{"formula": "In4Ga2As3Sb3", "sg": "P1, No. 1", "case": "neutral Ga on the Sb site (next to 1 Ga and 3 In), 36-atom cell, from the pure elements", "xc": "DFT-LDA", "remark": "doubtful: it includes the strain energy of another functional's geometry", "formation energy [eV]": 1.21}
{"formula": "Sc4In3N7", "sg": "Immm, No. 71", "case": "neutral vacant Sc site (site 1 of 2), 28-atom cell, from the pure elements", "xc": "r2SCAN meta-GGA", "formation energy [eV]": 10.01}
{"formula": "Ti5Ru4Pd", "sg": "P4/mmm", "case": "neutral Ru vacancy (site 1 of 2), 40-atom cell, from the pure elements", "xc": "DFT (PBEsol)", "formation energy [eV]": 2.78}
{"formula": "NpPt3", "sg": "P63/mmc, No. 194", "case": "neutral vacant Pt site (site 1 of 2), 32-atom cell, Np-rich", "xc": "MACE-MPA-0 (machine-learned potential)", "formation energy [eV]": 0.46}